Relaxed structures from a DFT study of Sc on Ga's site next to a vacancy of Ga in GaN (P63mc)

They can include metastable forms and reference structures, such as a clean host or a free molecule. Learned potentials proposed many of the starting structures, and made any amorphous part.

A periodic cell (Ga148N150Sc, net moment 3 μB), relaxed in HSE06:
299
Lattice="15.9242 0 0 -7.9621 13.7908 0 0 0 15.534" pbc="T T T"
Ga 6.39 1.84 0
Ga 9.55 1.84 0.001
Ga 3.262 1.887 0.003
Ga 12.708 1.868 0.03
Ga -1.634 4.609 0.03
Ga 1.633 4.608 0.029
Ga 4.793 4.61 0
Ga 7.964 4.599 0
Ga 11.137 4.603 0.003
Ga -3.188 7.357 0.001
Ga 0 7.354 0.001
Ga 3.19 7.361 0.002
Ga 6.371 7.354 -0.001
Ga 9.554 7.352 0
Ga -4.769 10.095 0
Ga -1.59 10.111 -0.001
Ga 1.592 10.113 -0.001
Ga 4.774 10.105 0.002
Ga 7.958 10.092 0
Ga -6.373 12.78 0.003
Ga 6.38 12.83 0.029
Ga 0.003 12.87 -0.001
Ga 3.186 12.871 0.001
N 3.298 1.911 1.92
N -6.376 12.737 1.92
N 6.398 1.842 1.951
N 9.551 1.841 1.953
N 12.697 1.848 1.962
N -0.105 1.899 1.979
N -1.621 4.628 1.962
N 1.598 4.604 1.964
N 4.796 4.623 1.951
N 7.965 4.6 1.952
N 11.14 4.6 1.954
N -3.189 7.357 1.953
N -0.001 7.358 1.954
N 3.185 7.359 1.954
N 6.371 7.354 1.951
N 9.553 7.351 1.952
N -4.767 10.086 1.951
N -1.592 10.113 1.952
N 1.592 10.113 1.952
N 4.774 10.11 1.954
N 7.949 10.084 1.951
N -3.187 12.872 1.951
N 0 12.87 1.952
N 3.181 12.87 1.954
N 6.366 12.862 1.964
Sc 1.564 0.936 2.48
Ga 4.811 0.927 2.589
Ga 7.971 0.917 2.593
Ga 11.131 0.916 2.597
Ga 14.308 0.94 2.563
Ga -0.03 3.687 2.563
Ga 3.211 3.71 2.597
Ga 6.375 3.681 2.588
Ga 9.552 3.678 2.59
Ga 12.73 3.683 2.601
Ga 1.591 6.442 2.594
Ga 4.781 6.448 2.593
Ga 7.962 6.436 2.589
Ga 11.145 6.437 2.59
Ga -1.598 6.451 2.597
Ga -3.179 9.187 2.593
Ga 0.001 9.196 2.589
Ga 3.181 9.195 2.591
Ga 6.361 9.184 2.593
Ga 9.554 9.187 2.588
Ga -4.768 11.918 2.589
Ga 1.591 11.95 2.589
Ga 4.771 11.949 2.594
Ga 7.947 11.913 2.597
Ga -1.592 11.952 2.587
N 4.781 0.92 4.542
N 7.962 0.918 4.545
N 11.139 0.918 4.547
N 14.315 0.915 4.541
N -0.005 3.693 4.541
N 3.188 3.683 4.547
N 6.369 3.678 4.541
N 9.552 3.678 4.543
N 12.735 3.68 4.55
N -1.595 6.443 4.547
N 1.592 6.441 4.545
N 4.777 6.439 4.545
N 7.961 6.436 4.542
N 11.146 6.437 4.543
N -3.184 9.194 4.545
N -0.001 9.196 4.542
N 3.183 9.195 4.543
N 6.366 9.192 4.545
N 9.553 9.193 4.541
N -4.776 11.948 4.542
N 4.772 11.949 4.545
N 7.958 11.946 4.547
N -1.593 11.952 4.54
N 1.59 11.951 4.542
N 1.592 0.919 4.584
Ga -0.009 1.844 5.162
Ga 3.183 1.839 5.182
Ga 6.371 1.84 5.179
Ga 9.551 1.84 5.181
Ga 12.735 1.837 5.178
Ga -1.593 4.601 5.178
Ga 1.587 4.599 5.174
Ga 4.779 4.6 5.181
Ga 7.961 4.598 5.178
Ga 11.144 4.598 5.18
Ga -3.187 7.357 5.181
Ga -0.001 7.358 5.179
Ga 3.184 7.357 5.179
Ga 6.369 7.355 5.181
Ga 9.553 7.355 5.178
Ga -4.778 10.111 5.179
Ga -1.593 10.114 5.178
Ga 1.591 10.114 5.179
Ga 4.775 10.112 5.179
Ga 7.96 10.11 5.181
Ga -6.371 12.873 5.182
Ga -3.186 12.872 5.175
Ga -0.001 12.871 5.178
Ga 3.182 12.87 5.179
Ga 6.365 12.874 5.174
N -0.007 1.843 7.13
N 3.19 1.842 7.137
N 6.371 1.839 7.132
N 9.553 1.84 7.133
N 12.735 1.839 7.133
N -1.595 4.6 7.133
N 1.592 4.598 7.131
N 4.78 4.599 7.132
N 7.962 4.597 7.131
N 11.144 4.598 7.132
N -3.187 7.356 7.133
N -0.001 7.357 7.132
N 3.185 7.356 7.132
N 6.37 7.355 7.133
N 9.554 7.354 7.131
N -4.777 10.111 7.132
N -1.592 10.113 7.131
N 1.592 10.113 7.132
N 4.776 10.112 7.132
N 7.961 10.11 7.132
N -6.37 12.865 7.137
N -3.185 12.871 7.13
N 0 12.871 7.131
N 3.183 12.87 7.132
N 6.368 12.87 7.131
Ga 1.589 0.921 7.751
Ga 4.779 0.919 7.765
Ga 7.962 0.919 7.766
Ga 11.145 0.918 7.765
Ga 14.33 0.921 7.761
Ga -0.002 3.677 7.761
Ga 3.186 3.68 7.763
Ga 6.37 3.678 7.765
Ga 9.553 3.678 7.767
Ga 12.737 3.679 7.762
Ga -1.593 6.438 7.765
Ga 1.592 6.437 7.763
Ga 4.777 6.437 7.766
Ga 7.962 6.435 7.766
Ga 11.146 6.436 7.767
Ga -3.185 9.194 7.766
Ga 0 9.194 7.767
Ga 3.184 9.194 7.767
Ga 6.368 9.193 7.766
Ga 9.554 9.192 7.765
Ga 7.961 11.949 7.763
Ga -4.777 11.95 7.765
Ga -1.593 11.952 7.765
Ga 1.591 11.951 7.767
Ga 4.776 11.951 7.763
N 1.593 0.918 9.715
N 4.78 0.918 9.719
N 7.964 0.918 9.719
N 11.146 0.917 9.718
N 14.332 0.919 9.72
N 0 3.677 9.72
N 3.188 3.679 9.716
N 6.371 3.678 9.718
N 9.554 3.677 9.72
N 12.737 3.679 9.715
N -1.592 6.437 9.718
N 1.592 6.438 9.717
N 4.777 6.437 9.719
N 7.962 6.435 9.719
N 11.147 6.435 9.72
N -3.183 9.193 9.719
N 0.001 9.193 9.72
N 3.184 9.194 9.72
N 6.369 9.193 9.719
N 9.555 9.192 9.718
N -4.775 11.949 9.719
N 7.962 11.948 9.716
N -1.591 11.951 9.718
N 1.593 11.951 9.72
N 4.775 11.95 9.717
Ga 0.003 1.837 10.341
Ga 3.188 1.839 10.345
Ga 12.736 1.841 10.345
Ga -1.596 4.599 10.345
Ga 1.596 4.6 10.344
Ga -6.369 12.868 10.345
Ga 6.368 12.866 10.344
Ga 6.373 1.839 10.351
Ga 9.555 1.838 10.354
Ga 4.78 4.598 10.351
Ga 7.963 4.597 10.354
Ga 11.146 4.597 10.354
Ga -3.185 7.354 10.354
Ga 0 7.355 10.355
Ga 3.185 7.355 10.354
Ga 6.37 7.354 10.353
Ga 9.555 7.354 10.354
Ga -4.776 10.11 10.351
Ga -1.591 10.113 10.354
Ga 1.592 10.113 10.355
Ga 4.777 10.113 10.354
Ga 7.962 10.11 10.351
Ga -3.182 12.87 10.351
Ga 0.001 12.87 10.354
Ga 3.185 12.871 10.355
N 0.006 1.835 12.317
N 3.189 1.841 12.301
N 6.375 1.84 12.303
N 9.557 1.839 12.306
N 12.739 1.843 12.297
N -1.597 4.595 12.297
N 1.597 4.598 12.295
N 4.782 4.599 12.304
N 7.964 4.597 12.307
N 11.147 4.597 12.308
N -3.184 7.352 12.306
N 0.001 7.352 12.309
N 3.185 7.354 12.307
N 6.371 7.354 12.306
N 9.555 7.353 12.307
N -4.776 10.107 12.303
N -1.591 10.112 12.307
N 1.593 10.113 12.309
N 4.778 10.113 12.307
N 7.963 10.107 12.304
N -6.37 12.866 12.301
N -3.182 12.869 12.303
N 0.002 12.87 12.307
N 3.188 12.872 12.309
N 6.371 12.867 12.295
Ga 1.596 0.917 12.924
Ga 4.785 0.918 12.932
Ga 7.966 0.918 12.94
Ga 11.15 0.92 12.943
Ga 14.335 0.92 12.908
Ga 0.001 3.674 12.908
Ga 3.188 3.683 12.93
Ga 6.372 3.677 12.941
Ga 9.555 3.677 12.943
Ga 12.739 3.678 12.941
Ga -1.592 6.432 12.943
Ga 1.594 6.434 12.944
Ga 4.779 6.437 12.941
Ga 7.963 6.435 12.943
Ga 11.147 6.435 12.943
Ga -3.182 9.191 12.94
Ga 0.001 9.192 12.944
Ga 3.185 9.193 12.942
Ga 6.369 9.191 12.941
Ga 9.556 9.191 12.941
Ga -4.772 11.946 12.932
Ga 7.958 11.945 12.93
Ga -1.59 11.95 12.943
Ga 1.594 11.952 12.944
Ga 4.779 11.951 12.944
N 14.131 0.804 14.828
N -0.001 3.908 14.828
N 1.812 0.792 14.857
N 4.809 0.914 14.882
N 7.969 0.916 14.892
N 11.138 0.92 14.896
N 3.199 3.697 14.882
N 6.374 3.678 14.895
N 9.553 3.677 14.896
N 12.73 3.683 14.896
N -1.598 6.443 14.896
N 1.6 6.444 14.898
N 4.78 6.442 14.893
N 7.962 6.435 14.896
N 11.146 6.437 14.896
N -3.178 9.189 14.892
N 0.002 9.192 14.897
N 3.183 9.194 14.895
N 6.365 9.188 14.893
N 9.556 9.189 14.895
N -4.757 11.927 14.882
N -1.588 11.949 14.896
N 4.773 11.941 14.898
N 7.951 11.929 14.882
N 1.594 11.951 14.897
Ga -3.181 12.869 15.53

A periodic cell (Ga148N150Sc, charge -1, net moment 2 μB), relaxed in HSE06:
299
Lattice="15.9242 0 0 -7.9621 13.7908 0 0 0 15.534" pbc="T T T"
Ga 6.386 1.837 0
Ga 9.552 1.838 0.003
Ga 12.709 1.868 0.038
Ga -1.633 4.608 0.038
Ga 1.64 4.594 0.028
Ga 7.963 4.598 0.001
Ga 11.138 4.602 0.005
Ga 0.003 7.35 0.002
Ga -3.186 7.357 0.003
Ga 3.192 7.357 0.002
Ga 6.371 7.354 0
Ga 9.554 7.353 0.001
Ga -4.768 10.1 0
Ga 1.594 10.112 0
Ga 4.779 10.106 0.002
Ga 6.396 12.831 0.028
Ga 3.19 12.871 0.002
N 3.302 1.918 1.906
N -6.38 12.73 1.906
N -3.187 12.873 1.946
N 6.399 1.843 1.952
N 9.547 1.841 1.955
N 12.685 1.849 1.967
N -0.143 1.921 2.032
N -1.628 4.638 1.967
N 1.594 4.605 1.964
N 4.797 4.625 1.95
N 7.964 4.6 1.953
N 11.138 4.601 1.957
N -3.191 7.36 1.955
N -0.002 7.36 1.956
N 3.184 7.36 1.955
N 6.37 7.354 1.952
N 9.552 7.351 1.953
N -4.767 10.085 1.952
N -1.592 10.113 1.953
N 1.591 10.113 1.953
N 4.773 10.111 1.955
N 7.947 10.082 1.95
N 0 12.87 1.953
N 3.179 12.87 1.956
N 6.363 12.866 1.964
Sc 1.527 0.957 2.388
Ga 4.796 0.932 2.575
Ga 7.966 0.918 2.592
Ga 11.126 0.916 2.6
Ga 14.307 0.948 2.58
Ga -0.038 3.684 2.58
Ga 3.208 3.701 2.586
Ga 6.371 3.679 2.585
Ga 9.551 3.678 2.591
Ga 12.731 3.682 2.604
Ga 1.59 6.437 2.593
Ga 4.78 6.446 2.591
Ga 7.961 6.436 2.589
Ga 11.144 6.438 2.591
Ga -1.6 6.455 2.6
Ga -3.182 9.191 2.592
Ga -0.001 9.197 2.589
Ga 3.182 9.195 2.591
Ga 6.362 9.185 2.591
Ga 9.553 9.191 2.585
Ga -4.779 11.928 2.575
Ga 7.953 11.92 2.586
Ga -1.599 11.955 2.583
Ga 1.589 11.95 2.589
Ga 4.774 11.952 2.593
N 1.59 0.92 4.546
N 4.78 0.921 4.535
N 7.96 0.919 4.546
N 3.186 3.687 4.543
N 6.369 3.68 4.541
N 9.551 3.678 4.545
N 1.592 6.445 4.546
N 4.776 6.44 4.545
N 7.96 6.437 4.543
N 11.144 6.438 4.545
N -3.186 9.196 4.546
N -0.002 9.197 4.543
N 3.181 9.195 4.544
N 6.365 9.192 4.545
N 9.552 9.193 4.541
N -4.777 11.948 4.535
N 4.769 11.947 4.546
N 7.954 11.946 4.543
N -1.594 11.953 4.539
N 1.588 11.951 4.543
N 11.133 0.918 4.552
N 14.299 0.909 4.561
N -0.008 3.711 4.561
N 12.733 3.681 4.555
N -1.598 6.448 4.552
Ga -0.006 1.842 5.129
Ga 3.17 1.834 5.159
Ga 6.364 1.839 5.175
Ga 9.547 1.84 5.183
Ga 12.731 1.837 5.186
Ga -1.595 4.605 5.186
Ga 1.588 4.6 5.176
Ga 4.775 4.598 5.177
Ga 7.958 4.598 5.177
Ga 11.142 4.599 5.181
Ga -3.19 7.36 5.183
Ga -0.002 7.359 5.18
Ga 3.183 7.357 5.179
Ga 6.368 7.356 5.18
Ga 9.552 7.357 5.178
Ga -4.781 10.118 5.175
Ga -1.595 10.117 5.177
Ga 1.59 10.114 5.179
Ga 4.774 10.113 5.179
Ga 7.96 10.114 5.177
Ga -6.373 12.886 5.159
Ga -3.191 12.875 5.167
Ga -0.004 12.871 5.177
Ga 3.181 12.87 5.18
Ga 6.364 12.873 5.176
N -0.007 1.843 7.114
N 3.187 1.842 7.123
N 6.369 1.84 7.129
N 9.55 1.84 7.136
N 12.73 1.841 7.14
N -1.599 4.603 7.14
N 1.594 4.601 7.134
N 4.779 4.6 7.13
N 7.961 4.598 7.131
N 11.141 4.6 7.134
N -3.188 7.357 7.136
N -0.001 7.358 7.133
N 3.185 7.357 7.132
N 6.369 7.355 7.133
N 9.553 7.355 7.131
N -4.779 10.113 7.129
N -1.593 10.114 7.131
N 1.591 10.114 7.133
N 4.775 10.112 7.132
N 7.96 10.11 7.13
N -6.371 12.867 7.123
N -3.186 12.872 7.124
N -0.002 12.871 7.131
N 3.181 12.87 7.133
N 6.367 12.868 7.134
Ga 1.586 0.922 7.742
Ga 4.772 0.921 7.76
Ga 7.958 0.919 7.766
Ga 11.143 0.919 7.768
Ga 14.335 0.923 7.755
Ga -0.002 3.672 7.755
Ga 3.185 3.675 7.76
Ga 6.368 3.677 7.764
Ga 9.552 3.678 7.769
Ga 12.735 3.68 7.766
Ga -1.594 6.439 7.768
Ga 1.592 6.436 7.765
Ga 4.776 6.436 7.766
Ga 7.961 6.436 7.767
Ga 11.144 6.437 7.769
Ga -3.187 9.197 7.766
Ga -0.002 9.195 7.769
Ga 3.184 9.194 7.768
Ga 6.369 9.194 7.766
Ga 9.554 9.195 7.764
Ga -4.782 11.955 7.76
Ga -1.597 11.954 7.764
Ga 1.59 11.952 7.769
Ga 4.776 11.952 7.765
Ga 7.964 11.953 7.76
N 1.594 0.918 9.702
N 4.778 0.919 9.713
N 7.962 0.918 9.719
N 11.144 0.917 9.72
N 14.334 0.92 9.715
N 0 3.675 9.715
N 3.188 3.677 9.712
N 6.371 3.678 9.716
N 9.554 3.677 9.722
N 12.735 3.679 9.717
N -1.592 6.439 9.72
N 1.592 6.439 9.717
N 4.777 6.436 9.719
N 7.962 6.435 9.72
N 11.146 6.435 9.722
N -3.184 9.194 9.719
N 0 9.194 9.722
N 3.184 9.194 9.722
N 6.369 9.193 9.719
N 9.555 9.192 9.716
N 4.774 11.949 9.717
N 7.964 11.949 9.712
N -4.777 11.951 9.713
N -1.592 11.951 9.717
N 1.592 11.951 9.722
Ga 12.739 1.839 10.345
Ga -1.593 4.596 10.345
Ga 1.596 4.597 10.341
Ga 6.372 12.867 10.341
Ga 0.011 1.832 10.35
Ga 3.181 1.835 10.356
Ga 6.367 1.838 10.352
Ga 9.554 1.838 10.356
Ga 4.777 4.595 10.352
Ga 7.961 4.596 10.356
Ga 11.146 4.597 10.358
Ga -3.185 7.356 10.356
Ga 0.001 7.354 10.358
Ga 3.185 7.354 10.356
Ga 6.369 7.355 10.355
Ga 9.554 7.356 10.356
Ga -4.778 10.115 10.352
Ga -1.593 10.114 10.356
Ga 1.592 10.113 10.358
Ga 4.778 10.113 10.356
Ga 7.964 10.113 10.352
Ga -6.369 12.876 10.356
Ga -3.187 12.872 10.352
Ga -0.001 12.871 10.356
Ga 3.186 12.87 10.358
N 0.014 1.83 12.312
N 3.188 1.841 12.299
N 6.376 1.839 12.301
N 9.558 1.838 12.308
N 12.74 1.842 12.295
N -1.595 4.595 12.295
N 1.599 4.598 12.29
N 4.784 4.599 12.302
N 7.965 4.597 12.308
N 11.148 4.596 12.311
N -3.183 7.351 12.308
N 0.002 7.352 12.311
N 3.186 7.354 12.308
N 6.371 7.354 12.307
N 9.556 7.352 12.308
N -4.775 10.106 12.301
N -1.59 10.111 12.308
N 1.594 10.112 12.31
N 4.778 10.112 12.308
N 7.963 10.106 12.302
N -6.37 12.867 12.299
N -3.182 12.869 12.3
N 0.003 12.87 12.308
N 3.189 12.871 12.311
N 6.371 12.865 12.29
Ga 4.777 0.92 12.942
Ga 7.964 0.919 12.943
Ga 11.153 0.921 12.945
Ga 14.348 0.921 12.902
Ga 0.006 3.662 12.902
Ga 3.188 3.674 12.933
Ga 6.371 3.675 12.943
Ga 9.556 3.676 12.945
Ga 12.743 3.675 12.942
Ga -1.591 6.429 12.945
Ga 1.595 6.428 12.947
Ga 4.779 6.434 12.944
Ga 7.963 6.435 12.944
Ga 11.148 6.435 12.945
Ga -3.184 9.192 12.943
Ga 0.001 9.191 12.947
Ga 3.187 9.192 12.945
Ga 6.372 9.193 12.944
Ga 9.557 9.194 12.943
Ga -4.778 11.951 12.942
Ga -1.594 11.952 12.945
Ga 1.595 11.952 12.947
Ga 4.785 11.953 12.947
Ga 7.966 11.95 12.933
Ga 1.606 0.911 13.031
N 14.111 0.795 14.815
N -0.003 3.93 14.815
N 1.718 0.847 14.908
N 4.83 0.915 14.882
N 7.977 0.916 14.893
N 11.14 0.92 14.898
N 3.203 3.69 14.879
N 6.379 3.678 14.895
N 9.555 3.677 14.898
N 12.731 3.682 14.899
N -1.596 6.441 14.898
N 1.601 6.44 14.9
N 4.782 6.438 14.895
N 7.964 6.434 14.897
N 11.147 6.435 14.898
N -3.175 9.182 14.893
N 0.004 9.19 14.899
N 3.186 9.193 14.897
N 6.37 9.188 14.895
N 9.558 9.185 14.895
N -4.747 11.908 14.882
N -1.583 11.946 14.896
N 4.777 11.941 14.9
N 7.96 11.93 14.879
N 1.597 11.95 14.899
Ga 3.203 1.833 15.497
Ga 4.786 4.596 15.532
Ga -1.591 10.112 15.532
Ga 7.967 10.105 15.532
Ga -6.356 12.858 15.497
Ga -3.189 12.873 15.52
Ga 0.002 12.87 15.532

A periodic cell (Ga148N150Sc, charge -2, net moment 1 μB), relaxed in HSE06:
299
Lattice="15.9242 0 0 -7.9621 13.7908 0 0 0 15.534" pbc="T T T"
Ga 3.215 1.82 0.003
Ga 6.385 1.839 0.008
Ga 9.548 1.839 0.003
Ga 1.601 4.632 0
Ga 4.78 4.6 0.005
Ga 7.964 4.599 -0.001
Ga -3.191 7.363 0.003
Ga 3.193 7.366 0.003
Ga 6.373 7.357 0.001
Ga -1.593 10.113 0
Ga 1.593 10.114 0
Ga 4.776 10.104 0
Ga -3.191 12.864 0.001
Ga -0.001 12.87 0
N 12.732 1.839 1.946
N -1.596 4.606 1.95
N 6.367 12.863 1.949
N -0.01 1.848 1.966
N 6.384 1.841 1.962
N 9.555 1.84 1.958
N 3.227 1.859 1.984
N 1.6 4.606 1.958
N 4.787 4.605 1.959
N 7.965 4.598 1.955
N 11.147 4.597 1.951
N -3.186 7.354 1.959
N 0.002 7.357 1.955
N 3.189 7.359 1.959
N 6.373 7.354 1.956
N 9.555 7.352 1.953
N -4.772 10.102 1.956
N -1.59 10.112 1.956
N 1.594 10.113 1.956
N 4.777 10.109 1.957
N 7.961 10.104 1.95
N -6.363 12.836 1.968
N -3.179 12.87 1.96
N 0.003 12.871 1.956
N 3.185 12.87 1.952
Ga 1.595 0.918 2.511
Ga 4.786 0.92 2.598
Ga 7.968 0.919 2.593
Ga 11.151 0.919 2.585
Ga 14.343 0.924 2.568
Ga 0 3.666 2.574
Ga 3.191 3.68 2.594
Ga 6.373 3.678 2.591
Ga 9.558 3.678 2.588
Ga 12.744 3.674 2.578
Ga -1.592 6.434 2.588
Ga 1.594 6.436 2.59
Ga 4.781 6.438 2.591
Ga 7.965 6.436 2.589
Ga 11.147 6.434 2.587
Ga -3.184 9.192 2.59
Ga 0.001 9.194 2.589
Ga 3.187 9.195 2.592
Ga 6.373 9.195 2.586
Ga 9.555 9.194 2.584
Ga -4.779 11.947 2.588
Ga -1.592 11.952 2.588
Ga 1.595 11.953 2.588
Ga 4.782 11.953 2.585
Ga 7.968 11.95 2.579
N 1.598 0.917 4.512
N 7.966 0.919 4.547
N 11.146 0.919 4.541
N 14.327 0.917 4.533
N 0.001 3.685 4.537
N 6.373 3.679 4.545
N 9.555 3.678 4.543
N 12.739 3.678 4.537
N -1.592 6.437 4.543
N 1.594 6.441 4.544
N 4.779 6.438 4.546
N 7.963 6.436 4.544
N 11.146 6.435 4.542
N -3.182 9.192 4.544
N 0.001 9.195 4.543
N 3.185 9.195 4.545
N 6.369 9.192 4.541
N 9.555 9.191 4.539
N -4.77 11.946 4.545
N -1.587 11.95 4.542
N 4.775 11.95 4.54
N 7.958 11.948 4.539
N 1.593 11.952 4.543
N 4.787 0.917 4.552
N 3.187 3.685 4.551
Ga 0.008 1.834 5.149
Ga 3.177 1.833 5.163
Ga 6.372 1.839 5.181
Ga 9.558 1.839 5.179
Ga 12.746 1.837 5.173
Ga -1.589 4.594 5.175
Ga 1.589 4.597 5.175
Ga 4.778 4.597 5.18
Ga 7.963 4.598 5.181
Ga 11.151 4.596 5.177
Ga -3.184 7.355 5.178
Ga 0 7.355 5.178
Ga 3.186 7.356 5.18
Ga 6.371 7.357 5.181
Ga 9.555 7.357 5.18
Ga -4.778 10.113 5.177
Ga -1.592 10.113 5.179
Ga 1.593 10.114 5.179
Ga 4.78 10.115 5.178
Ga 7.964 10.116 5.175
Ga -6.369 12.88 5.158
Ga -3.183 12.868 5.176
Ga 0.001 12.87 5.18
Ga 3.187 12.872 5.176
Ga 6.371 12.874 5.171
N -0.001 1.839 7.109
N 3.181 1.837 7.123
N 6.372 1.841 7.132
N 9.554 1.84 7.131
N 12.738 1.84 7.126
N -1.594 4.598 7.127
N 1.59 4.6 7.126
N 4.78 4.599 7.131
N 7.962 4.598 7.134
N 11.145 4.598 7.129
N -3.186 7.356 7.13
N -0.001 7.358 7.129
N 3.185 7.356 7.132
N 6.37 7.356 7.133
N 9.554 7.356 7.132
N -4.779 10.11 7.126
N -1.593 10.113 7.131
N 1.592 10.114 7.132
N 4.777 10.113 7.129
N 7.962 10.11 7.124
N -6.37 12.873 7.114
N -3.181 12.869 7.124
N 0 12.871 7.132
N 3.183 12.871 7.128
N 6.366 12.873 7.12
Ga 1.579 0.917 7.772
Ga 4.773 0.917 7.757
Ga 7.961 0.92 7.77
Ga 11.15 0.92 7.766
Ga 14.339 0.922 7.77
Ga -0.001 3.667 7.771
Ga 3.181 3.676 7.755
Ga 6.368 3.678 7.772
Ga 9.555 3.678 7.769
Ga 12.741 3.676 7.766
Ga -1.593 6.434 7.766
Ga 1.59 6.435 7.766
Ga 4.777 6.436 7.771
Ga 7.962 6.438 7.771
Ga 11.146 6.437 7.769
Ga -3.189 9.196 7.77
Ga -0.002 9.194 7.769
Ga 3.186 9.195 7.768
Ga 6.373 9.198 7.771
Ga 9.553 9.199 7.773
Ga -4.782 11.956 7.763
Ga -1.596 11.953 7.771
Ga 1.593 11.954 7.77
Ga 4.781 11.955 7.766
Ga 7.963 11.955 7.761
N 1.576 0.919 9.717
N 4.776 0.915 9.704
N 7.958 0.919 9.72
N 11.14 0.918 9.713
N 14.33 0.918 9.71
N 0 3.681 9.711
N 3.182 3.681 9.702
N 6.365 3.677 9.724
N 9.551 3.679 9.721
N 12.735 3.679 9.713
N -1.595 6.442 9.713
N 1.591 6.443 9.715
N 4.775 6.435 9.721
N 7.96 6.436 9.722
N 11.144 6.437 9.72
N -3.187 9.196 9.717
N -0.001 9.196 9.72
N 3.183 9.195 9.719
N 6.369 9.193 9.719
N 9.552 9.198 9.721
N 4.769 11.949 9.713
N 7.952 11.95 9.692
N -4.768 11.952 9.695
N -1.591 11.952 9.72
N 1.59 11.953 9.72
Ga 3.157 1.823 10.314
Ga 1.588 4.595 10.345
Ga 6.376 12.871 10.348
Ga 6.358 1.834 10.358
Ga 9.552 1.838 10.356
Ga 12.745 1.836 10.357
Ga -1.59 4.595 10.356
Ga 4.766 4.592 10.36
Ga 7.958 4.597 10.361
Ga 11.148 4.597 10.359
Ga -3.187 7.359 10.357
Ga -0.004 7.355 10.356
Ga 3.183 7.356 10.357
Ga 6.368 7.359 10.359
Ga 9.553 7.363 10.361
Ga -4.781 10.13 10.368
Ga -1.597 10.114 10.358
Ga 1.592 10.114 10.357
Ga 4.779 10.116 10.356
Ga 7.963 10.132 10.371
Ga -6.374 12.869 10.407
Ga -3.197 12.868 10.355
Ga -0.003 12.871 10.359
Ga 3.187 12.873 10.357
Ga -0.001 1.836 10.454
N 3.408 1.969 12.221
N 6.373 1.835 12.31
N 9.537 1.84 12.306
N 12.682 1.842 12.295
N -0.15 1.94 12.322
N 1.593 4.624 12.291
N 4.773 4.605 12.313
N 7.954 4.596 12.312
N 11.136 4.601 12.31
N -1.629 4.652 12.294
N 6.363 7.349 12.31
N -3.192 7.362 12.306
N -0.003 7.365 12.308
N 3.184 7.361 12.308
N 9.549 7.354 12.311
N -4.756 10.085 12.311
N -1.588 10.11 12.31
N 1.592 10.114 12.309
N 4.77 10.108 12.306
N 7.94 10.092 12.314
N -6.358 12.713 12.251
N -3.177 12.858 12.307
N -0.001 12.868 12.312
N 3.178 12.867 12.309
N 6.358 12.855 12.288
Ga 7.959 0.916 12.947
Ga 11.131 0.919 12.944
Ga 14.321 0.917 12.905
Ga -0.023 3.703 12.911
Ga 6.36 3.673 12.947
Ga 9.551 3.677 12.943
Ga 12.744 3.673 12.93
Ga 1.587 6.445 12.945
Ga 4.774 6.44 12.947
Ga 7.96 6.438 12.943
Ga 11.144 6.439 12.942
Ga -1.605 6.453 12.946
Ga -3.187 9.192 12.947
Ga 0 9.197 12.946
Ga 3.185 9.197 12.945
Ga 6.368 9.194 12.945
Ga 9.552 9.211 12.934
Ga -1.598 11.945 12.947
Ga -4.815 11.966 12.937
Ga 1.592 11.951 12.946
Ga 4.785 11.953 12.94
Ga 8.001 11.993 12.93
Ga 4.794 0.876 12.975
Ga 3.152 3.715 12.975
N 14.205 0.836 14.849
N 4.826 0.912 14.909
N 7.967 0.917 14.9
N 11.113 0.915 14.898
N 3.192 3.691 14.912
N 6.374 3.679 14.902
N 9.553 3.678 14.899
N 12.741 3.677 14.893
N 0.008 3.837 14.854
N 4.781 6.44 14.902
N 7.962 6.435 14.899
N 11.146 6.435 14.899
N -1.605 6.469 14.901
N 1.608 6.472 14.898
N -3.178 9.189 14.903
N 0.002 9.2 14.9
N 3.183 9.196 14.899
N 6.367 9.187 14.902
N 9.556 9.188 14.897
N -4.746 11.914 14.898
N -1.585 11.948 14.902
N 1.589 11.949 14.9
N 4.756 11.922 14.895
N 7.962 11.944 14.899
N 1.72 0.868 15.071
Sc 0.052 1.813 15.333
Ga 12.719 1.823 15.518
Ga -1.593 4.626 15.522
Ga 11.152 4.594 15.527
Ga 0 7.36 15.531
Ga 9.554 7.357 15.529
Ga -4.772 10.106 15.53
Ga 7.965 10.121 15.522
Ga 6.356 12.843 15.517
Ga -6.335 12.869 15.501
Ga 3.186 12.868 15.528
